Simulation summary

| formula | symmetry | system | functional | result |
|---|---|---|---|---|
| tetragonal ordered Sn0.5Si0.5O2 | I-4, #82 | - | DD-r2SCANH with spin-orbit coupling | excess of the least direct gap over the band gap by DD-r2SCANH 0.30 eV |
| monoclinic AlCuSeS | Cc, #9 | (11-1) facet | r²SCAN | surface energy 0.52 J/m² |